First-principles data

formula  space group  system  method  remark  volume [Å³ per atom]
C2H12F6N6Ti  C2/m  under biaxial strain of +2.4% in the (001) plane  r2SCAN+rVV10  -  10
CdScPdNi  P4/nmm  -  DFT-PBEsol  -  16
Mn2C  I4/mcm  -  DFT-r2SCAN  doubtful  9
Ni9ZnSn2  P4/mmm  -  DFT-PBEsol  -  12
InGa3N2As2  P3m1  -  DFT-r2SCAN  -  18
Y3Ni2Hg3  P-62m  -  DFT-r2SCAN  -  21
SrAuAs  P-6m2  -  DFT-r2SCAN  -  25
RuPtRhAl  F-43m  -  DFT-r2SCAN  -  14
TaZn  P4/nmm  -  BLYP  -  17
Sc3O4Br  P4/mmm  -  DFT-HSE06  -  15
BaAl2ZrO6  P4/mmm  -  DFT-r2SCAN  -  10
K2TaAlO6  P4/mmm  P4/mmm chemical order, 33% hetero-pairs  DFT-r2SCAN  -  12
Pb4SbAsBr2  I-4m2  under biaxial strain of +1.5% in the (001) plane  MS0  -  33
Mo5CoPd3Pt  Pmm2  -  EAM (force field)  -  16
TiCo4Ge3  I4/mmm  at a pressure of 9 GPa  DFT-PBEsol  -  11
DyAgCu4  F-43m  under biaxial strain of -1% in the (111) plane  DFT-PBEsol  -  14